## MgFeO2 (space group P-1)
r²SCAN+U results
mean atomic volume: 9.8 Å3/atom